Simulation summary

Mg3I5Cl [P31m] by LDA (remark: doubtful: it includes the strain energy of another functional's geometry) → energy of mixing ΔE_mix (reference states: MgI2 and MgCl2, both in space group P-3m1) 18.33 meV atom⁻¹